Calculated properties

amorphous 2:1:1 indium-gallium-zinc oxide, In atom (bonded to 6 O; 3.71 Å from the defect) at an O vacancy (charge 0; the missing O was bonded to 2 In, 1 Ga and 1 Zn; nearest metals Ga at 1.7 Å, In at 2.0 Å, In at 2.2 Å, Zn at 2.2 Å and Zn at 3.1 Å); r2SCAN (remark: such values missed their lab check, which had only other elements; a learned potential made the glass; it may ionize in a larger cell); ¹¹⁵In quadrupolar coupling constant C_Q -267 MHz; quadrupolar asymmetry parameter ηQ 0.61
BaCu2Sb2 in P4/nmm, r2SCAN structure; HSE06 + Boltzmann transport with a constant mean free path (remark: the same calculation in r2SCAN missed its lab check; so anisotropic that a polycrystal's value can lie far from the mean); ordinary low-field Hall coefficient RH for B ∥ a at 295 K (negative for electrons) 7.38 ×10⁻¹⁰ m³/C; ordinary Hall resistivity per unit field ρH/B at 295 K for weak B along c (negative for electron-like conduction) 2.31 ×10⁻¹⁰ m³/C; orientationally averaged weak-field ordinary Hall coefficient at 295 K 5.69 ×10⁻¹⁰ m³/C
hydroxylated anatase TiO2(001), with 4.7 terminal OH per nm², surface O atom (bonded to 2 Ti, and to Ti of the adsorbate; 0.9 Å below the adsorbate-free surface's top heavy atom) beside the adsorbed product of the step O-H* + TiCl4 → O-TiCl3* + HCl, coverage 0.78 per nm²; r²SCAN on r²SCAN+rVV10 geometries (remark: the real surface's full reconstruction is left out; the product may have lower forms); atoms-in-molecules (AIM) charge on O in the ground state -1.13 e; atoms-in-molecules (AIM) charge on O with the core vacancy present and its charge counted -0.74 e
CBr⁻ + Cl dissociation channel of electron attachment to an isolated CClBr molecule; CCSD(T)//ωB97X-D3(BJ) (remark: not checked against measurements); thermochemical onset at 0 K 1.88 eV
the reaction Al(C2H5)3* + RhCl3* → Al(C2H5)3Cl* + RhCl2* on Al/Rh-terminated RhAl(110); optB88-vdW//rev-vdW-DF2 (remark: the same calculation in rev-vdW-DF2 missed its lab check; only an estimate, as no saddle converged); energy barrier measured from the isolated adsorbed reactants 0.59 eV
amorphous InGaZnO4, In atom (neighbours O at 2.13, 2.17, 2.18, 2.25, 2.32 and 2.50 Å; nearest metal Zn at 3.06 Å; 4.35 Å from the defect) at an O vacancy (charge +1; the missing O was bonded to 1 In, 1 Ga and 2 Zn; nearest metals Zn at 1.6 Å, Ga at 1.9 Å, Zn at 2.3 Å, In at 3.0 Å and Ga at 3.2 Å); r2SCAN (remark: not checked against measurements; a learned potential made the glass; the structure isn't a minimum in HSE06; this method's Ga and In couplings were 30 to 70% too small in two measured radicals; the isotropic part lacks core polarization; this form is never the stable one in HSE06); isotropic part of the ¹¹⁵In hyperfine tensor 66.9 MHz; principal hyperfine parameter Aii of ¹¹⁵In (smallest in magnitude) 66.4 MHz; A_mid(¹¹⁵In) (hyperfine principal value of intermediate magnitude) 66.6 MHz; ¹¹⁵In hyperfine coupling tensor principal component (largest in magnitude) 67.8 MHz
reaction Ru(acac)2(CO)2(g) + 3/2 CH3OH(g) → Ru(s) + Hacac(g) + 3 CH3CHO(g) + 5/2 CO(g), Hacac: acetylacetone (enol), acac: acetylacetonate; r²SCAN+rVV10//rev-vdW-DF2 (remark: this method missed its lab check, putting depositions too far uphill); ΔE_rxn (electronic) 4.20 eV; Gibbs free energy change at 200 °C for gaseous reactants and products each at 1 bar 0.61 eV; Gibbs free energy change at 300 °C for gaseous reactants and products each at 1 bar -0.04 eV; Gibbs free energy change at 400 °C for gaseous reactants and products each at 1 bar -0.69 eV
the gas-phase ion-pair formation e⁻ + Te(iPr)F → TeF⁻ + iPr⁺ + e⁻; PBE0-D3(BJ)//ωB97X-D3(BJ) (remark: not checked against measurements); thermochemical onset at 0 K 7.39 eV